First-principles data

r2SCAN ΔSCF gives an In atom (with a share of the trapped electrons; neighbours O at 2.16, 2.19 and 2.23 Å; nearest metal Zn at 2.62 Å; 1.71 Å from the defect) at an O vacancy holding one H (charge -1; as H on metal; the missing O was bonded to 1 In, 1 Ga and 1 Zn; nearest metals In at 1.7 Å, Zn at 1.8 Å, Ga at 2.3 Å, In at 3.7 Å and In at 4.2 Å) in low-density non-crystalline InGaZnO$_{4}$ (mass density 4.75 g/cm³) (remark: not checked against measurements; a learned potential made the glass; metals trap two of the electrons, and in HSE06 such forms are almost never as stable as charge +1; without the cell's charged background, about 0.2 eV higher per unit of positive charge) a core-level In 3d binding-energy shift (relative to its element's mean in the defect-free film) of -0.41 eV.